First-principles data

crystal  space group  system  functional  remark  result  measured
Ti4TaRu3Al2  P4mm, no. 99  -  r2SCAN  -  E_f -0.53 eV atom⁻¹  -
Rb2NaLiTe2  P-4m2, no. 115  -  WC  -  E_f -1.01 eV atom⁻¹  -
HfTi2S3  P-62c, no. 190  -  rev-vdW-DF2  doubtful: it includes the strain energy of another functional's geometry  E_mix (ref. TiS and HfS, both P-6m2) -0.955 meV/atom  -
Rb4AuBr3  Cmmm, no. 65  -  HSE06  -  calculated Eg 3.92 eV  -
TaZr3C2N2  P-6m2  -  LDA  doubtful: it includes the strain energy of another functional's geometry  E_f -1.56 eV atom⁻¹  -
BeCdZn2Se4  R3m, no. 160  cell parameters taken from BeCdZn2S4  DSH+SOC  -  calculated Eg 2.83 eV  -
PbHg2Zn2Se5  I-4m2, no. 119  -  r2SCAN  -  me* 0.14 m0  -
CaMgAu2  P4/mmm, no. 123  -  r2SCAN+SOC  -  E_f -0.71 eV atom⁻¹  -
La2LuScO6  P21/c  -  PET-OMAD-S+D3(BJ) (machine-learned potential)  -  maximum zone-centre vibrational frequency of the computational cell 599.4 cm^-1; E_mix (ref. LaLuO3 and LaScO3, both Pnma) -2.056 meV/atom  -
NiSn4  I4/mmm, no. 139  -  HSE06  without LO-TO splitting  highest Γ-point phonon frequency 169 cm^-1  -
AuZnGaSe3  Cm, no. 8  -  HSE06  -  calculated minimum direct band gap 0.451 eV  -
Ni3Ga  I4/mmm, no. 139  -  r2SCAN  -  N(E) within ~0.2 eV of EF 1.322 states/eV per atom; Fermi velocity averaged over the Fermi surface 1.818 10⁵ m/s; Drude plasma energy ħω_p averaged over directions 4.461 eV; basal-plane Drude plasma energy ħω_p 3.884 eV; ħω_p,c 5.435 eV; orientationally averaged ρλ figure of merit 8.393 10⁻¹⁶ Ω m²  -
Ca2ThS4  Cmmm, no. 65  -  MGGAC  -  calculated Eg 3.17 eV  -
Sr2Tl3GaP4  Cm, no. 8  -  r2SCAN  -  density 6.171 g/cm3; average nearest-neighbour interatomic distance 2.680 Å; lattice parameter along the a axis 17.94 Å; lattice parameter b 4.136 Å; c-axis length 7.189 Å; β (conventional cell) 97.87 deg  -
Ge7C  Cm, no. 8  cell parameters taken from Si7C  SevenNet-0 (machine-learned potential)  without LO-TO splitting  highest Γ-point phonon frequency 630 cm^-1  -
Ti3RuCN  Imm2, no. 44  -  HSE06  -  N(E) within ~0.2 eV of EF 0.462 states/eV per atom  -
wurtzite AlP  P63mc  at 1.5 GPa  r2SCAN  -  lowest zone-center optical phonon frequency (negative if imaginary) 109.4 cm^-1; mean κ_lat (T = 300 K) 100.2 W/(m·K); lattice thermal conductivity κ⊥ (normal to c) at room temperature 102.7 W/(m·K); c-axis phonon thermal conductivity κph at room temperature 95.19 W/(m·K); isotropic average of the lattice thermal conductivity tensor at room temperature in the absence of isotopic disorder 100.2 W/(m·K)  AlP (cubic, F-43m) at ambient pressure: thermal conductivity 92 W/(m K); AlP (zincblende, F-43m) at ambient pressure: thermal conductivity 90 W/(m K)
TaAu4  I4/m, no. 87  -  r2SCAN  -  E_f 0.02 eV atom⁻¹  -
Heusler VRu2Si  -  at 10 GPa  WC  not the ground state  N(E) within ~0.2 eV of EF 0.774 states/eV per atom; Fermi velocity averaged over the Fermi surface 2.160 10⁵ m/s; spin polarization ratio near the Fermi energy 70.16 %; maximum local spin moment 0.733 μB  -
BaGeTe2  R-3m, no. 166  -  PBEsol  -  E_f -0.82 eV atom⁻¹  -
TaCoSi  Cmcm, no. 63  -  PBEsol  without LO-TO splitting  highest Γ-point phonon frequency 484 cm^-1  -
La2Y2O4TeSe  Amm2, no. 38  -  SevenNet-l3i5 (machine-learned potential)  -  mean atomic volume 20.3 Å³ per atom  -
Rh10SnPb  C2/m, no. 12  -1% axial strain in the [100] direction  PBEsol  -  lowest zone-center optical phonon frequency (negative if imaginary) 72.72 cm^-1  -
Zr2BTe  P63/mmc, no. 194  -  LDA  -  N(E) within ~0.2 eV of EF 0.524 states/eV per atom  -
ZnGaAlS2O2  C2, no. 5  +1% isotropic strain within the (001) plane  B1WC  -  calculated Eg 2.58 eV  -
CaRuAl2  P4/mmm, no. 123  cell parameters taken from CaRuGa2  r2SCAN  -  average nearest-neighbour interatomic distance 2.735 Å; mean distance between the aluminum site and the 5 closest atoms 2.600 Å  -
Cs2Rb2Au2HCl  P2/m, no. 10  -  PET-OMat-S (machine-learned potential)  -  E_f -0.70 eV atom⁻¹  -
KCaBN2  I-4m2  -  PBEsol  -  me* 0.52 m0  -
Ca2Rh3Sb  R-3m, no. 166  -  r2SCAN-L  -  N(E) within ~0.2 eV of EF 0.573 states/eV per atom  -
Ta5W3  P4/mmm, no. 123  -  EAM (force field)  -  mean atomic volume 17.1 Å³ per atom  -
Cs4BaSr3Bi4  I-42m, no. 121  +1.6% (001) biaxial strain, out-of-plane dimension fixed  r2SCANh  -  calculated minimum direct band gap 1.458 eV  -
BaPdZn2  R-3m, no. 166  +3.6% isotropic strain within the (0001) plane  optB88-vdW  -  lowest zone-center optical phonon frequency (negative if imaginary) 50.59 cm^-1  -